First-principles data

Calculations on the intermediate species in Zn–S bond rupture via H3PO4 attack on Zn(OH)(H2O)2-SH (a molecular model of ZnS) in aqueous medium (3 further explicit waters, etchant at 1 mol/L, a path on which the metal first binds the new group; at this point: with the bond whole and a new group other than water on the metal) with B3LYP-D4/C-PCM yield a Zn-S distance (bond to the leaving group) of 2.284 Å.